BaAuIn2Si (barium gold indium silicide) [I4mm]; DFT-PBEsol; formation enthalpy: -0.50 eV atom⁻¹
ZrPtSi (zirconium platinum silicide) [F-43m]; DFT-r2SCAN; formation enthalpy: -1.15 eV atom⁻¹
Sc-Zn-Al compound Sc4Zn3Al [R-3m]; BLYP (remark: doubtful: it includes the strain energy of another functional's geometry); formation enthalpy: -0.41 eV atom⁻¹
Mo2Al2C [P63/mmc]; BEEF-vdW; formation enthalpy: -0.16 eV atom⁻¹
Sc-Hf-Au compound Sc2HfAu [P4/mmm]; MACE-MPA-0 (machine-learned potential); formation enthalpy: -0.38 eV atom⁻¹
Zr4Ta4CuAu3 [I4mm]; r2SCAN+D3(BJ)-ATM; formation enthalpy: -0.27 eV atom⁻¹
tetragonal Heusler FeRh2Sb; DFT-HSE06; formation enthalpy: -0.56 eV atom⁻¹
Cs-Cu-Au-Ag compound Cs4CuAu2Ag [Pmm2]; DFT-PBEsol; formation enthalpy: -0.01 eV atom⁻¹
Sc3InBi2O4 (scandium indium bismuth oxide) [Amm2]; DFT-r2SCAN; formation enthalpy: -2.34 eV atom⁻¹
Ni6BiSb (nickel bismuth antimonide) [Cmmm]; PET-OMat-S (machine-learned potential); formation enthalpy: 0.03 eV atom⁻¹
Cs2HgTe2 (cesium mercury telluride) [I4/mmm]; DFT (LDA); formation enthalpy: -0.71 eV atom⁻¹
MgAs2 (magnesium arsenide) [Pna21]; DFT-r2SCAN; formation enthalpy: -0.40 eV atom⁻¹
Ga5P3Se3 [Pmm2]; DFT-PBEsol; formation enthalpy: -0.47 eV atom⁻¹
HgCd2SSe2 [P3m1]; DFT-PBEsol; formation enthalpy: -0.34 eV atom⁻¹
Cs2LuAgBr6 (cesium lutetium silver bromide) [Fm-3m]; DFT-r2SCAN; formation enthalpy: -1.92 eV atom⁻¹
TaNb3RuN5 [P3m1]; TM; formation enthalpy: -0.82 eV atom⁻¹
Y2AuGe [Amm2]; DFT-r2SCAN; formation enthalpy: -1.01 eV atom⁻¹
Ca2CuO4 (calcium copper oxide) [I4/mmm]; DFT-HSE06; formation enthalpy: -1.68 eV atom⁻¹
SnPb3Cl4I4 [P1]; rVV10 (remark: doubtful: it relaxed to a cell whose proportions differ from the given one's by over 8%); formation enthalpy: -1.13 eV atom⁻¹
SrInSnH (strontium indium tin hydride) [P3m1]; RPA@r2SCAN; formation enthalpy: -0.42 eV atom⁻¹
Rb2Ag2SeTe [P-6m2]; PET-MAD-S 1.6 (machine-learned potential); formation enthalpy: -0.80 eV atom⁻¹
Ta-Rh compound TaRh3 [P63/mmc]; DFT-r2SCAN; formation enthalpy: -0.62 eV atom⁻¹
ZnTe (zinc telluride) [P63mc]; WC (remark: doubtful: it includes the strain energy of another functional's geometry); formation enthalpy: -0.41 eV atom⁻¹; vs observed: ZnTe (F-43m): formation enthalpy = -28.1 kcal/mol (298 K)
Ni-Sn compound Ni2Sn [Fd-3m]; DFT-r2SCAN; formation enthalpy: 0.06 eV atom⁻¹